Calculations on Ge2ZrSiO6 (space group Amm2, no. 38) with MACE-MPA-0 (machine-learned potential) (remark: without LO-TO splitting) yield a highest optical phonon frequency at Γ of 847 cm-1.